First-principles data

compound & symmetry & case & theory & remark & result & lab value \\
\hline
CsRbHCl & R3m & +1.6% biaxial strain in the (0001) plane & LC-ωPBE & - & calculated band gap 9.39 eV & - \\
ordered ZrS$_{0.5}$Se$_{0.5}$Te & P3m1 & ε_[11$\bar{2}$0] = +0.5%, uniaxial & rVV10 & - & calculated band gap 0.00 eV & - \\
B-type O$_{3}$Y$_{2}$ & - & under uniaxial strain of +2.25% in the [100] direction, other dimensions fixed & revTPSS & - & calculated smallest direct gap 4.281 eV & unstrained O3Y2 (cubic, Ia-3): band gap = 5.6 eV \\
AuCaGa$_{6}$ & P4/mmm & - & PBEsol & - & volume 19.4 Å³ per atom & - \\
F$_{6}$HgRh & R$\bar{3}$ & - & HSE06 & - & largest spin moment on one atom 0.689 μB & - \\
AlN$_{3}$ScY & P3m1 & - & LDA & doubtful: the gap is so narrow that the bands may be inverted & hole mass (harmonic mean over directions) 0.414 m_e & - \\
ordered Sr$_{0.25}$Ca$_{0.75}$S & P4/mmm & - & PET-OMat-S (machine-learned potential) & - & volume 24.6 Å³ per atom & - \\
Fe$_{2}$MnRh$_{3}$Zr$_{6}$ & Cmmm & - & MACE-MPA-0 (machine-learned potential) & - & formation energy -0.50 eV per atom & - \\
HfIrMgTl & F$\bar{4}$3m & - & PBEsol+D3(BJ)-ATM & - & mean electron effective mass 1.06 electron masses & - \\
V2WMo2 & R-3m & - & SevenNet-l3i5 (machine-learned potential) & - & lowest optical phonon at the zone centre (negative if imaginary) 110.8 cm⁻¹ & - \\
InS$_{3}$Y & R3c & - & SevenNet-0 (machine-learned potential) & - & volume 24.4 Å³ per atom & - \\
CaN$_{2}$O$_{4}$Ta$_{2}$Zn & I$\bar{4}$2m & - & r2SCAN & - & volume 11.7 Å³ per atom & - \\
Ti$_{5}$Zr & P$\bar{6}$2m & - & r²SCAN+rVV10 & - & formation energy 0.03 eV per atom & - \\
Ti2Rh & I4/mmm & - & PET-OMAD-S (machine-learned potential) & - & volume 14.8 Å³ per atom & - \\
As$_{2}$Fe$_{3}$ & P$\bar{3}$m1 & cell parameters taken from Ru$_{3}$As$_{2}$ & HSE06 & doubtful & lowest optical phonon at the zone centre (negative if imaginary) -332.0 cm⁻¹ & - \\
BrCl$_{4}$IRb$_{2}$Th & Cm & - & PBEsol & doubtful & hole mass (harmonic mean over directions) 4.054 m_e & - \\
TiNbSiC & P63mc & - & PBEsol & - & formation energy -0.78 eV per atom & - \\
ordered Ba$_{0.5}$Sr$_{0.5}$AgP & P$\bar{3}$m1 & biaxial ε$_{∥}$ = -3.6%, (0001) plane & r2SCAN & - & energy relative to the unstrained cell 33.11 meV/atom; mean in-plane stress, positive in tension -6.176 GPa & - \\
AuIn$_{2}$LaO$_{6}$ & P$\bar{1}$ & - & r2SCAN & - & lowest optical phonon at the zone centre (negative if imaginary) 91.09 cm⁻¹; mean electronic relative permittivity 4.998; long-wavelength refractive index (mean over directions) 2.236 & - \\
LaIrGeN & P4/nmm & - & PET-OMat-S (machine-learned potential) & - & volume 17.8 Å³ per atom & - \\
CaK$_{2}$O$_{4}$Pb & P2/m & - & r2SCAN & without LO-TO splitting & highest zone-center phonon frequency 469 cm⁻¹ & - \\
CPV$_{2}$ MAX phase & - & - & r2SCAN & - & density of states within about 0.2 eV of the Fermi level 0.404 states/eV per atom & - \\
Nb$_{2}$Ru & P$\bar{3}$m1 & external pressure of 4 GPa & PBEsol & - & density of states within about 0.2 eV of the Fermi level 0.485 states/eV per atom & - \\
CoPtW & Imm2 & - & LDA & - & formation energy -0.21 eV per atom & - \\
Ba$_{4}$GeP & P4/mmm & - & r2SCAN & - & resistivity times mean free path, ρλ (along c) 40.51 10⁻¹⁶ Ω m² & - \\
Ca$_{2}$O$_{6}$SrTe & R$\bar{3}$ & - & optPBE-vdW & - & shear modulus (Hill average) 52.41 GPa; Young's modulus (Hill average) 133.6 GPa; elastic constant C11 189.6 GPa; elastic constant C12 76.61 GPa; elastic constant C13 50.99 GPa & - \\
AlFe$_{8}$ & I4/mmm & - & PBEsol+SOC & - & net magnetic moment 1.98 μB per atom & - \\
N$_{3}$SrTi$_{2}$ & Immm & - & r2SCAN & - & resistivity at 300 K 45.1 μΩ cm & - \\
Ge$_{3}$MoSiTi & C2 & - & PBEsol & - & elastic Debye temperature 496.4 K & - \\
CdGeN$_{2}$ & I$\bar{4}$2d & - & PBEsol & - & lowest optical phonon at the zone centre (negative if imaginary) 114.9 cm⁻¹ & - \\
HfNi$_{6}$Sb & P4/mmm & - & PET-OMat-S (machine-learned potential) & - & bulk modulus 172 GPa & - \\
K$_{2}$LaTe$_{4}$Y & P2/m & - & TASK & doubtful & mean electron effective mass 0.62 electron masses & - \\